Simulation summary

Compound, Symmetry, Method, Enthalpy of formation [eV/atom], measured
tetragonal ZrAu5Al2, P4/mmm, DFT-r2SCAN, -0.38, -
tetragonal La3Ni2B2N3, I4/mmm, DFT-r2SCAN, -1.15, -
monoclinic Mg3CuZn2As4, Pm, DFT-r2SCAN, -0.44, -
LaLuMg2, Fm-3m, DFT-r2SCAN, -0.08, -
TaReO6, Fm-3m, DFT-r2SCAN, -2.24, -
orthorhombic BaPb, Cmcm, DFT-PBE, -0.60, formation enthalpy -36 kcal/mol (298 K)
cubic Ni3Ga7, Im-3m, r²SCAN+rVV10, -0.32, -
Tb2W2C3, C2/m, DFT-r2SCAN, -0.42, -